DFT results

Formula  Symmetry  Case  Theory  Result
InScTe3  Cmc21  -  rev-vdW-DF2  formation enthalpy -0.74 eV per atom
Sn3Ti7O20  Cmmm  -  r2SCAN  formation enthalpy -2.85 eV per atom
Zn31PbO16Se16  C2  (11-1) surface  r2SCAN  E_surf 0.51 J m⁻²
In2TeS4  I4/m  -  r2SCAN  r2SCAN electronic dielectric constant 7.31